DFT results

Q: What does r2SCAN give for MnGe2O6 (space group Pnnm)?
A: The density is 5.88 g cm⁻³, the E_hull (compound itself excluded from the hull) is 3 meV per atom and the cohesive energy of the solid is 4.99 eV/atom.

Task: estimate the revTPSS result for CdNb12Sb3 (space group Fm-3).
Answer: density 9.08 g cm⁻³ and density of states at the Fermi level 1.32 per eV per atom

Q: What does r2SCAN give for Al2BeC2 (space group R3m)?
A: The density is 2.87 g cm⁻³ and the cohesive energy of the solid is 5.44 eV/atom.

Q: What does r²SCAN+U give for BaSr3Mn4O12 (space group R-3m)?
A: The density is 6.02 g cm⁻³ and the E_hull (compound itself excluded from the hull) is 72 meV per atom.

Task: estimate the r²SCAN+rVV10 result for Sc2Si2O7 (space group P-1).
Answer: density 3.65 g cm⁻³ and cohesive energy of the solid 6.88 eV/atom
In experiments on Sc2Si2O7 (C2/m), the density is 3.39 g/cm³.

Task: estimate the r²SCAN+rVV10 result for BiCs3 (space group Fm-3m).
Answer: density 5.15 g cm⁻³, E_hull (compound itself excluded from the hull) -107 meV per atom and cohesive energy of the solid 1.76 eV/atom
Experimentally, BiCs3 (Fm-3m) has a density of 4.92 g/cm³ (β).

Q: What does r2SCAN give for Hg3Ta4O12 (space group R3)?
A: The density is 8.42 g cm⁻³ and the cohesive energy of the solid is 5.88 eV/atom.

Q: What does r2SCAN give for Ti6CsGe2Si4Te6 (space group Fmmm)?
A: The density is 4.87 g cm⁻³, the E_hull (compound itself excluded from the hull) is 27 meV per atom, the cohesive energy of the solid is 4.35 eV/atom and the density of states at the Fermi level is 0.32 per eV per atom.

Task: estimate the r2SCAN result for MgTeO4 (space group Cmmm).
Answer: density 5.38 g cm⁻³, E_hull (compound itself excluded from the hull) 21 meV per atom and cohesive energy of the solid 4.31 eV/atom

Q: What does PBEsol give for Sr7Zr4Nb4O24 (space group R3)?
A: The density is 5.46 g cm⁻³, the E_hull (compound itself excluded from the hull) is 23 meV per atom and the density of states at the Fermi level is 0.21 per eV per atom.

Task: estimate the r2SCAN result for Al2CTe (space group Pna2_1).
Answer: density 4.30 g cm⁻³, E_hull (compound itself excluded from the hull) 68 meV per atom and cohesive energy of the solid 4.56 eV/atom

Q: What does r2SCAN give for Zn2Zr4O (space group C2/m)?
A: The density is 6.92 g cm⁻³, the E_hull (compound itself excluded from the hull) is 26 meV per atom, the cohesive energy of the solid is 5.09 eV/atom and the density of states at the Fermi level is 0.87 per eV per atom.

Q: What does r2SCAN give for AgNa2PS4 (space group P2_1)?
A: The density is 2.98 g cm⁻³ and the cohesive energy of the solid is 3.29 eV/atom.

Q: What does vdW-DF3-opt2 give for Pd2Rb4PoSe2S (space group Pmm2)?
A: The density is 5.27 g cm⁻³.

Q: What does r²SCAN+rVV10 give for SrN2H6Te (space group C2/c)?
A: The density is 3.07 g cm⁻³, the E_hull (compound itself excluded from the hull) is 27 meV per atom and the cohesive energy of the solid is 3.48 eV/atom.

Task: estimate the r2SCAN result for Sn2ZnTeO8 (space group C2/m).
Answer: density 6.61 g cm⁻³ and cohesive energy of the solid 4.30 eV/atom

Task: estimate the r2SCAN result for In5S6 (space group P-3m1).
Answer: density 4.70 g cm⁻³, E_hull (compound itself excluded from the hull) 38 meV per atom, cohesive energy of the solid 3.39 eV/atom and density of states at the Fermi level 0.09 per eV per atom

Q: What does r²SCAN+rVV10 give for PbNb6Te (space group P4/nmm)?
A: The density is 9.24 g cm⁻³, the E_hull (compound itself excluded from the hull) is 48 meV per atom, the cohesive energy of the solid is 5.83 eV/atom and the density of states at the Fermi level is 0.78 per eV per atom.

Task: estimate the r2SCAN result for V4C2P (space group Cmcm).
Answer: density 5.76 g cm⁻³, E_hull (compound itself excluded from the hull) 37 meV per atom, cohesive energy of the solid 6.05 eV/atom and density of states at the Fermi level 0.62 per eV per atom

Q: What does r²SCAN+rVV10 give for Cu5Rb3Se5 (space group P4/nmm)?
A: The density is 5.51 g cm⁻³, the E_hull (compound itself excluded from the hull) is 35 meV per atom, the cohesive energy of the solid is 3.47 eV/atom and the density of states at the Fermi level is 0.51 per eV per atom.

Task: estimate the r²SCAN+rVV10 result for V2CaBaO7 (space group Pnma).
Answer: density 4.00 g cm⁻³, E_hull (compound itself excluded from the hull) 3 meV per atom and cohesive energy of the solid 6.18 eV/atom

Task: estimate the r2SCAN result for HfMgN2 (space group R-3m).
Answer: density 8.55 g cm⁻³, E_hull (compound itself excluded from the hull) 13 meV per atom and cohesive energy of the solid 6.08 eV/atom

Task: estimate the r²SCAN+rVV10 result for Na2Ca2N (space group P-3m1).
Answer: density 1.63 g cm⁻³, E_hull (compound itself excluded from the hull) 13 meV per atom, cohesive energy of the solid 2.84 eV/atom and density of states at the Fermi level 0.34 per eV per atom

Task: estimate the r2SCAN result for AlCdSiAs3 (space group Cc).
Answer: density 4.60 g cm⁻³, E_hull (compound itself excluded from the hull) 20 meV per atom and cohesive energy of the solid 3.31 eV/atom